Compound	Space group	System	Theory	Remark	Result
tetragonal InCuMg2S4	I-42m	(100) slab, 14.0 Å slab	r2SCAN+D4	doubtful: it includes the strain energy of another functional's geometry	surface energy γ 1.34 J/m^2
orthorhombic LaSO	Cmce	(110) slab, 8.0 Å slab	DFT-r2SCAN	-	average nearest-neighbor distance 2.197 Å; distance between the top and bottom atomic planes of the slab 7.215 Å; closest atom–atom distance 2.087 Å
tetragonal Ir2TaScCa	I-4m2	(100) slab, 8.7 Å slab	optB88-vdW	doubtful: it includes the strain energy of another functional's geometry	surface energy γ 1.68 J/m^2
beta-MgMoO4	C2/m	Sb substituting for Mo (site 2 of 2), 1 in 4	DFT (LDA)	doubtful: it includes the strain energy of another functional's geometry	substitutional energy 6.02 eV